First-principles data

Compound, Space group, Functional, Cell volume per atom [A^3/atom]
WMoH2Br4, "C2/m, #12", r2SCAN+U, 25.8